Zn4Fe4Rh3TiO16 (space group C2/c) by DFT-HSE06 → net magnetic moment 0.04 μB/atom